A neutral Te self-interstitial in ordered Mg0.125Zn0.875Se0.25Te0.75 [P1] (32-atom cell) was studied in hybrid DFT (HSE06), where its calculated widest gap near the Fermi level equals 2.027 eV and its calculated gap between filled and empty levels equals 2.027 eV.